Calculated properties

At the r2SCAN level, the As–vacancy complex (As_Te–v_Te) in zinc-blende cadmium telluride (F-43m) (charge +1) (remark: such values missed their lab check, which had only other elements) shows a Cd 3d binding energy shift relative to defect-free bulk in the initial-state approximation (single atom 5.6 Å from the defect centre) of 0.70 eV, a Te 3d core-electron binding energy shift ΔCEBE referenced to defect-free bulk (initial-state model, mean of 4 atoms at a distance of 6.1 Å from the defect centre) of 0.06 eV, a Te 3d core-electron binding energy shift ΔCEBE referenced to defect-free bulk (initial-state model, mean of 4 atoms at a distance of 6.2 Å from the defect centre) of 0.40 eV, a Te 3d binding energy shift relative to defect-free bulk in the initial-state approximation (single atom 6.9 Å from the defect centre) of 0.03 eV and a Te 3d binding energy shift relative to defect-free bulk in the initial-state approximation (single atom 7.0 Å from the defect centre) of 0.42 eV.